Calculations on Pt$_5$Pd [P2/m] with DFT-PBEsol yield a theoretical electronic band gap of 0.00 eV. With DFT-PBEsol, we obtain for AgGaSeTe [Cc] (at 3 GPa) a V/N of 25.7 Å^3/atom.